Computed values

Crystal & System & Functional & Remark & Minimum distance between hydrogen atoms of the molecule and hydrogen atoms of the inhibitors [angstrom] & Vertical position of the precursor's Hf atom relative to the topmost non-hydrogen atom of the unperturbed layer, positive above [angstrom] & net molecular charge in the adsorbed state (Bader partitioning) [e] \\
\hline
clean W(110) & methoxo(methyl)bis(methylcyclopentadienyl)hafnium adsorbed on a full inhibitor layer of butanethiol (bound by BuSH → C4H9S* + ½ H2; 6.1 per nm²), less one molecule per cell,, surface cell area 1.48 nm² & r2SCAN+rVV10 & the reference layer relaxed to a lower form & 2.13 & 3.0 & 0.00 \\